First-principles data

| Compound | Space group | System | Theory | Remark | Result |
|---|---|---|---|---|---|
| AgF (silver fluoride) | Fm3̄m | fixed NaF cell | DFT-PBEsol | - | mean nearest-neighbour (NN) spacing 2.311 Å; ⟨d⟩ from the Ag site to its 6 NNs 2.311 Å |
| AlGaMgS4 | R3m | - | MACE-MPA-0 (machine-learned potential) | - | cell volume per atom 20.9 Å3/atom |
| antiperovskite AlGd₃C | - | - | DFT-r2SCAN | - | DOS within ~0.2 eV of EF 0.409 states/eV per atom; spin polarization near the Fermi level -18.52 %; largest on-site spin moment 6.828 Bohr magnetons |
| L10 GaMn | P4/mmm | (001) in-plane biaxial strain of +1.5%, no out-of-plane cell relaxation | LAK | - | DOS within ~0.2 eV of EF 0.573 states/eV per atom; mean Fermi speed 5.215 10⁵ m/s; spin polarization near the Fermi level -29.21 %; largest on-site spin moment 3.311 Bohr magnetons |
| ZrPbSrBaO₆ | F4̄3m | - | DFT-PBE | doubtful: it includes the strain energy of another functional's geometry | formation enthalpy -2.49 eV/atom |
| ZnHg₃SeTe₃ | R3m | - | DFT-PBE | - | formation enthalpy -0.25 eV/atom |
| CsCl-type RhMn | - | +1% (001) biaxial strain | DFT-PBEsol | - | net spin moment 2.02 Bohr magnetons per atom |
| Al2AsSb | P-4m2 | - | RPBE | - | formation enthalpy -0.34 eV/atom |